Computed values

| Formula | Case | Method | Remark | Excess specific resistance relative to the clean boundary [fΩ m²] | Specific resistance [fΩ m²] | Electron reflection coefficient R (mean) [%] | Areal Landauer conductance [×10¹⁵ S/m²] |
|---|---|---|---|---|---|---|---|
| Ta solute at the Σ9 (221)[1-10] STGB in fcc Ir | replacing Ir, 1.13 solute atoms per nm² | r²SCAN + Landauer transport | this method missed its lab check on pure metals' clean boundaries; may not be converged | 0.062 | 0.696 | 57.7 | 0.8285 |